Computed values

r²SCAN run on Th₃C₂As (P3̄m1, No. 164) finished: width of the hyperbolic energy window = 0.38 eV, metric chroma (C*) = 2, L* colour parameter = 65, CIELAB red–green component = 2, CIELAB b* = 2, smallest eigenvalue of the plasma frequency tensor = 1.40 eV
r²SCAN run on ZrTiN (Imma) finished: atomic volume = 15 Å3/atom
linear response in PBEsol run on CuTiS₂ (P6₃mc, No. 186) finished: electron-phonon interaction constant λ = 0.71
r²SCAN run on Ti2Al (I4/mmm) finished: root-mean-square band velocity at EF = 4.05 10⁵ m/s, plasma energy ratio max(ħω_p)/min(ħω_p) = 2.54
r²SCAN, Reuss's bound at 300 K run on TaNiSi (Pnma) finished: Reuss bulk modulus KR at room temperature (r2SCAN) = 229.4 GPa
r²SCAN+D3 run on CaAlSiH (P3̄m1, No. 164) finished: formation enthalpy = -0.5 eV/atom
r²SCAN run on CaNiAl4 (Cmcm) finished: density ρ = 3.28 g cm⁻³, formation energy ΔEcp relative to the most competing phases = 25 meV/atom, E_coh = 3.94 eV/atom, DOS at EF = 0.30 per eV per atom
r²SCAN run on Cs₂LiAlCl₆ (Fm3̄m, No. 225) finished: net magnetization = 0.0 μB per atom
r²SCAN+rVV10 run on TiTa₂S₆ (P3̄1m, No. 162) finished: theoretical E_gap = 0.0 eV
r²SCAN run on Cs₂CdF₄ (I4/mmm, No. 139) finished: electronic dielectric permittivity εel (r2SCAN meta-GGA) = 2.37
phonons alone in PBEsol, at 300 K run on CrB-type SrGe (Cmcm, No. 63) finished: electronic mean free path ℓ at room temperature = 9.4 nm
r²SCAN run on K₂Au (I4/mcm, No. 140) finished: atomic volume = 40 Å3/atom
r²SCAN, from the optical spectrum run on Cs₂Ag₃Cl (P3̄m1, No. 164), wavelength: 633, thickness: 10 finished: conduction-electron plasma energy = 4.33 eV
r²SCAN run on ScWO₃F₃ (R3, No. 146) finished: theoretical E_gap = 4.2 eV
PBEsol, for the best-conducting or the mean polarisation run on Li₆HgBi (R3̄m, No. 166), wavelength: 555, thickness: 10 (remark: above a zero of ε1 at 1.72 eV that is too damped to count) finished: first plasmon energy Ep (best-conducting or mean polarisation) = 10.23 eV
r²SCAN, for the best-conducting or the mean polarisation run on Cu₂HgS₃ (Imm2, No. 44) finished: first plasmon energy Ep (best-conducting or mean polarisation) = 2.20 eV
r²SCAN run on K₂PtC₂ (P3̄m1, No. 164) finished: formation enthalpy = -0.2 eV/atom
linear response in r²SCAN run on Tl₂In (I4/mmm, No. 139) finished: electron-phonon interaction constant λ = 1.34
r²SCAN run on double perovskite Rb₂NaInF₆ (remark: without LO-TO splitting) finished: highest Γ-point phonon frequency = 514 cm-1
derived from harmonic phonons (r²SCAN+U, with PBE+U's Born charges) run on Ba2CoMoO6 (Fm-3m) finished: harmonic volumetric phonon heat capacity ρc_v at 298 K calculated with r²SCAN+U = 2.54 MJ/(m³·K)
r²SCAN, static, by perturbation theory run on RbTaO3 (R3m) finished: static powder d_eff = 9.51 pm/V, maximum static SHG coefficient for parallel polarizations = 12.29 pm/V
optB86b-vdW run on SiCl₂ (Pnma, No. 62) finished: formation enthalpy = -1.1 eV/atom
phonons alone in PBEsol, with the spins held in order, at 300 K run on Fe₃Sn₂Ge (P6/mmm, No. 191) finished: resistivity due to electron-phonon scattering at room temperature = 22.24 μΩ·cm, electron mean free path due to electron-phonon scattering at room temperature = 6.8 nm
r²SCAN run on NaAsF₆ (P1, No. 1) finished: density ρ = 3.15 g cm⁻³